Computed values

RS-DDH gives C30H36Br2N2O4 (P-1) a calculated band gap Eg of 4.0 eV. LDA predicts that Ba5P2OSe (P4/mmm) has a hole effective mass (harmonic mean over directions) of 0.295 m_0. r2SCAN+rVV10 predicts that AlBNAs (P3m1) has an average volume per atom of 12 Å³ per atom. GFN1-xTB (tight binding) predicts that B3AlN3As (Pmm2) has a softest optical mode frequency at q = 0 (negative if unstable) of -36.95 cm^-1.